- Fe3Co7 [Cmmm]: DFT (r2SCAN) formation energy per atom -0.12 eV atom⁻¹
- Pb2Bi2O4Se [I4/mmm]: hybrid DFT (HSE06) calculated energy band gap 1.39 eV